{"formula": "m-ZrO2(-111), clean surface", "case": "etch step SF6(g) → F (on 1 Zr) + F (on 2 Zr) + SF4 (on 1 Zr), where the SF4 is held only through its F, with no bond from its S to the surface (SF6 breaking its S-F bond), 1.33 nm² surface cell", "xc": "r2SCAN+rVV10", "remark": "not checked against measurements", "ΔE_rxn for the same dissociation from isolated reactants to the lowest-energy product located (not necessarily the bonding shown in the equation) [eV]": -2.10}
{"formula": "bare GeO2 rutile (110)", "case": "etch step *GeBr2 + HBr(g) → *GeBr2-Br + H (on 1 O) (HBr splitting its H-Br bond; once the site has reacted with 2 HBr), 1.07 nm² surface cell", "xc": "HSE06-D3(BJ)//r2SCAN+rVV10", "remark": "not checked against measurements; an adsorbed atom ends beneath the surface; other bonds change too; sensitive to the slab's thickness", "reaction energy of the same dissociation, from separated reactants to the lowest product found (bonding may differ from the equation) [eV]": -1.40}
{"formula": "GaN(10-10), with one F on each top Ga and one H on each top N", "case": "etch step *GaF + HCl(g) → *GaF-Cl + H (on 1 N) (HCl splitting its H-Cl bond), 0.99 nm² cell", "xc": "rev-vdW-DF2//r2SCAN+rVV10", "remark": "not checked against measurements; other bonds change too", "reaction energy of the same dissociation, from separated reactants to the lowest product found (bonding may differ from the equation) [eV]": 0.25}